Q: What does MACE-MPA-0+D3(BJ) (machine-learned potential) give for Ca3BSbO3 (space group P63/mmc)?
A: The bulk elastic modulus is 68 GPa.

Q: What does PBEsol give for MgBeZn₄Se₂Te₄ (space group Cm)?
A: The CBM effective mass is 0.13 mₑ.

Task: estimate the HSE06 result for Sr₂RuAgN (space group P4/mmm).
Answer: lowest zone-center optical phonon frequency (negative if imaginary) 32.73 cm⁻¹

Task: estimate the r²SCAN+D3(BJ)-ATM result for Ba3As2O8 (space group R-3m) (on the lattice of Ba3Ta2O8).
Answer: direction-averaged optical dielectric constant 3.148, directionally averaged long-wavelength refractive index 1.774 and linear birefringence (e-ray index minus o-ray index) 0.017

Q: What does r²SCAN+D3(BJ)-ATM give for SrSnV₂O₈ (space group P3̄m1) (biaxial ε∥ = -1.5%, (112̄0) plane)?
A: The calculated Eg is 3.7 eV.

Task: estimate the r²SCAN+D3(BJ) result for MgCuO₂ (space group Cmme) (uniaxial ε_[010] = +3%, ε⊥ = 0).
Answer: density of electronic states g(E) within roughly 0.2 eV on either side of the Fermi level 0.259 states/eV per atom, total energy per atom referenced to zero strain 7.861 meV atom⁻¹ and uniaxial stress (tension positive) 8.518 GPa

Q: What does HSE06 give for AuTaO₃ (space group R3̄c)?
A: The formation energy is -1.7 eV/atom.

Q: What does r²SCAN give for CdZn₃S₂Se₂ (space group Amm2)?
A: The ρ is 4.891 g/cm3, the avg. NN distance rNN is 2.406 Å, the unit cell dimension a is 3.970 Å, the b-axis lattice constant is 8.021 Å, the cell length c is 11.31 Å and the average distance from the Cd site to its 4 nearest neighbors is 2.551 Å.